HSE06 gives a neutral Y vacancy in orthorhombic YGeBi in Cmcm, no. 63 (30-atom cell, from the pure elements) (remark: doubtful: it includes the strain energy of another functional's geometry) a formation energy E_f of 3.58 eV.
r2SCAN gives neutral interstitial Se in rhombohedral BiY₈Te₄Se₃ in R3̄m, no. 166 (32-atom cell, from the pure elements) a formation energy E_f of 0.71 eV.